Calculated properties

1. the reaction H2* → 2 H* on Rh(211) precovered with 2.2 (Cp) per nm², 1.78 nm² cell: r2SCAN+rVV10//rev-vdW-DF2 (remark: not checked against measurements; the layer rearranges into a higher form than its reference, and a lower one may exist; it may split as it lands; the slab's lower magnetic state isn't used) reaction energy at infinite separation of the adsorbed species -0.88 eV
2. O-deficient site (V_O) with added H close to the a-SiO2/a-InGaZnO4 interface, 1.5 Å from interface 2 on the amorphous SiO2 side: r²SCAN (remark: one site in one model; includes a wider rearrangement of the stack; an unsure charge correction; the passivant doesn't stay bonded at the defect; not checked against measurements) reaction energy of passivation with H2 as the atomic reservoir, E_F at midgap of amorphous InGaZnO4 (negative if exothermic) -1.69 eV